First-principles data

clean a-HfO2 surface, (cyclopentadienyl)tris(dimethylamido)hafnium adsorbed, in-plane cell area 1.19 nm²; transition-state theory on ωB97M-V//r2SCAN+rVV10 (remark: not checked against measurements; crowded by its periodic images; one patch of a glass that a learned potential made); Arrhenius activation energy of molecular desorption at 250 °C 3.27 eV; log10(k_des/s⁻¹) for molecular desorption at 150 °C -15.2; log10(k_des/s⁻¹) for molecular desorption at 250 °C -7.7; log10(k_des/s⁻¹) for molecular desorption at 350 °C -2.7; log10(k_des/s⁻¹) for molecular desorption at 450 °C 0.9